Calculated properties

BaHgSe2 (Pmc21), Se vacancy, site 2a at 0 0.23 0.62 by DD-RSH-CAM (remark: further charges may be stable) → transition level (+2/0) above Ev 1.34 eV, transition level (+2/0) below Ec 0.57 eV, transition level (0/-2) above Ev 1.42 eV, transition level (0/-2) below Ec 0.48 eV